a-SiC:H with 42 at.% H (modeled as Si40C44H60), reaction Si-C + HF → Si-F + H-C of one molecule with one Si-C bond, attack at Si in 4-fold C coordination, breaking a typical 1.92 Å bond to C, which has 2 H and 2 Si nearest neighbors and bond angles of 103°, 109° and 120° with that bond by transition-state theory on r2SCAN+rVV10 (remark: not checked against measurements; the glass is a bond-switching model; the highest of 2 saddles; no tunnelling or back reaction) => log10(A/s⁻¹) at 900 °C (ZPE term included in A) 13.2